Within r2SCAN, Ba3Y4O9 (R-3) (on the lattice of Ba3In4O9) is found to have a mean nearest-neighbor separation of 2.243 Å and an average distance from the Y site to its 6 nearest neighbors of 2.211 Å.
TiAl2Si (#119) (on the lattice of ZrAl2Si) was studied in r2SCAN, where its mean nearest-neighbor separation equals 2.756 Å and its average distance from the Ti site to its 12 nearest neighbors equals 2.859 Å.
Within PBEsol, LaCo2Ge2 (#139) (on the lattice of LaAu2Ge2) is found to have a mean nearest-neighbor separation of 2.627 Å and an average distance from the Co site to its 4 nearest neighbors of 2.428 Å.
Within r2SCAN, NbGa (Cmcm) (-1.5% biaxial strain in the (010) plane, other dimensions held) is found to have a mean nearest-neighbor separation of 2.519 Å, a shortest Nb–neighbor distance in the first coordination shell of 2.627 Å and a largest Nb–ligand distance in the first coordination shell of 3.138 Å.
monoclinic Ga2O3 (+3% biaxial strain in the (010) plane, other dimensions held) was studied in r2SCAN, where its mean nearest-neighbor separation equals 1.890 Å, its shortest O–neighbor distance in the first coordination shell equals 1.851 Å and its largest O–ligand distance in the first coordination shell equals 2.109 Å.
Within r2SCAN+D3(BJ), AuRhF4 (#65) (on the lattice of AgRhF4) is found to have a mean nearest-neighbor separation of 2.042 Å and an average distance from the Au site to its 6 nearest neighbors of 2.395 Å.
Within r2SCAN, Ba2AlTaO6 (#225) (+1.5% uniaxial strain along [001], other dimensions held) is found to have a mean nearest-neighbor separation of 2.155 Å, a shortest Ta–neighbor distance in the first coordination shell of 2.017 Å and a largest Ta–ligand distance in the first coordination shell of 2.024 Å.
Within r2SCAN, PbBiO2F (#11) (+1.5% uniaxial strain along [001], other dimensions held) is found to have a mean nearest-neighbor separation of 2.360 Å, a shortest O–neighbor distance in the first coordination shell of 2.273 Å and a largest O–ligand distance in the first coordination shell of 2.455 Å.
Within r2SCAN, ZnNiP (#139) (on the lattice of MgNiP) is found to have a mean nearest-neighbor separation of 2.452 Å and an average distance from the Zn site to its 9 nearest neighbors of 2.654 Å.
Ta2O5 (#65) (+1.2% shear strain between [100] and [010]) was studied in PBEsol, where its mean nearest-neighbor separation equals 1.934 Å, its shortest Ta–neighbor distance in the first coordination shell equals 1.903 Å and its largest Ta–ligand distance in the first coordination shell equals 2.194 Å.
BaPbF6 (#148) (+4.5% shear strain between [1-100] and [0001]) was studied in r2SCAN, where its mean nearest-neighbor separation equals 2.167 Å, its shortest Ba–neighbor distance in the first coordination shell equals 2.792 Å and its largest Ba–ligand distance in the first coordination shell equals 2.948 Å.
Ba3Sr5Pb16 (#6) (on the lattice of Ba3Sr5Sn16) was studied in PBEsol, where its mean nearest-neighbor separation equals 3.211 Å.
Within r2SCAN, Cu2ZrP2 (#164) (+4.5% uniaxial strain along [0001], other dimensions held) is found to have a mean nearest-neighbor separation of 2.397 Å, a shortest P–neighbor distance in the first coordination shell of 2.315 Å and a largest P–ligand distance in the first coordination shell of 2.723 Å.
TaO (#129) (+2.4% uniaxial strain along [001], other dimensions held) was studied in r2SCAN, where its mean nearest-neighbor separation equals 2.187 Å, its shortest Ta–neighbor distance in the first coordination shell equals 2.187 Å and its largest Ta–ligand distance in the first coordination shell equals 2.506 Å.
Within PBEsol, Cd3Ga2 (P-3m1) (on the lattice of Ag3Ga2) is found to have a mean nearest-neighbor separation of 2.595 Å and a mean radius of the first coordination shell around the cadmium site of 2.850 Å.
Ge4SnSSe4 (#160) (+2.25% uniaxial strain along [1-100], other dimensions held) was studied in r2SCAN, where its mean nearest-neighbor separation equals 2.643 Å, its shortest Se–neighbor distance in the first coordination shell equals 2.633 Å and its largest Se–ligand distance in the first coordination shell equals 3.221 Å.